Computed values

When a film with its surfaces parallel to the (010) planes of Ag$_{3}$Pt (t$_{film}$ ≈ 8 Å, surface ∥ parent {110}_cubic, outermost Ag → Cu) is calculated with HISS, the theoretical band-gap energy is 0.00 eV.